First-principles data

Calculations on the recoil ejection of O from the surface of (111) surface of aluminum, initially bare, with 3.6 oxygen atoms added per square nanometer (T = 0 K, cell area A = 0.83 nm², E_recoil = 9.299 eV, outward and ⊥ surface, outermost O bound to 3 substrate Al atoms, single trajectory) with r²SCAN molecular dynamics yield a local moment μ_O (within atomic spheres, t = 5.19 fs) of 0.00 μB, a local moment μ_O (within atomic spheres, t = 11.05 fs) of 0.00 μB, a local moment μ_O (within atomic spheres, t = 17.09 fs) of 0.00 μB, a local moment μ_O (within atomic spheres, t = 26.59 fs) of 0.98 μB, a local moment μ_O (within atomic spheres, t = 38.77 fs) of 1.14 μB and a local moment μ_O (within atomic spheres, t = 51.27 fs) of 1.23 μB.